Computed values

| formula | symmetry | case | theory | remark | theoretical band gap [eV] |
|---|---|---|---|---|---|
| LaScAl2O6 | Imm2, #44 | +1.5% uniaxial deformation along [001], cell otherwise fixed | optB88-vdW | - | 3.61 |
| SrZr3O6 | R32, #155 | under 15 GPa | HSE06 | doubtful: the step to a band edge, which was taken from another method's bands, may not hold here | 0.50 |
| HfS2 | - | atomically thin sheet | PBEsol | - | 1.22 |
| PCl3 | R-3, #148 | under 1 GPa | HSE06@PBE | - | 4.62 |
| HfZrTi4N6 | C2/m, #12 | - | PBEsol | - | 0.00 |
| LiCaN | Pnma, #62 | +2% equibiaxial strain in (001), other strain components zero | HSE06@PBE | - | 2.41 |
| Sn2HfZrO6 | P4/mmm | - | HSE06@PBE | - | 2.75 |
| ordered Hf0.75Zr0.25O2 | Amm2, #38 | - | PBE0 | - | 6.86 |